DFT results

Crystal & Symmetry & Theory & Result \\
\hline
Pd4Pt5Sn4 & I4/m & DFT (r2SCAN) & average interband ε₂ between 800 and 2500 nm 39 \\
rhombohedral AgZr4Se8 (silver zirconium selenide) & R-3m & r2SCAN+rVV10 & Drude plasma energy ħΩ_p 2.19 eV; r.m.s. Fermi speed 3.47 ×10⁵ m/s; ρ·λ 36.8 ×10⁻¹⁶ Ω m²; lowest Drude plasma frequency 0.91 eV; highest plasma frequency ω_p in any direction 2.61 eV; ρ × λ (best axis) 26.3 ×10⁻¹⁶ Ω m² \\
orthorhombic LaPtZn intermetallic & Pnma & DFT (r2SCAN) & resistivity × MFP, worst axis 30.8 ×10⁻¹⁶ Ω m² \\
trigonal Ca3Au2As (calcium gold arsenide) & P-3m1 & DFT (r2SCAN) & gold 5d occupation number per atom 9.9; occupied Au 5d band center relative to the Fermi level -4.92 eV; arsenic 4s occupation number per atom 1.8; occupied As 4s band center relative to the Fermi level -10.83 eV; arsenic 4p occupation number per atom 4.7; occupied As 4p band center relative to the Fermi level -2.58 eV \\
hexagonal Ba2Sr3Al5Ge (barium strontium aluminum germanide) & P-6m2 & DFT (r2SCAN) & avg. Bader charge (Ba) 1.06 e; avg. Bader charge (Sr) 1.26 e; avg. Bader charge (Al) -0.74 e; avg. Bader charge (Ge) -2.23 e \\
Ca3Mg2Sn4 & C2/m & DFT (r2SCAN) & DOS(E_F) (with SOC) 0.21 per eV per atom \\
monoclinic NaAgPuBr5 (sodium silver plutonium bromide) & C2/c & r2SCAN+U & absolute difference between majority- and minority-spin VBM energies 0.52 eV; width of the fully spin-polarized energy window above the CBM 1.51 eV \\
ScAuAl & Pnma & DFT (r2SCAN) & Sc 3d projected DOS at the Fermi level (states/eV per Sc atom) 0.92; Au 5d projected DOS at the Fermi level (states/eV per Au atom) 0.072; Al 3p projected DOS at the Fermi level (states/eV per Al atom) 0.34 \\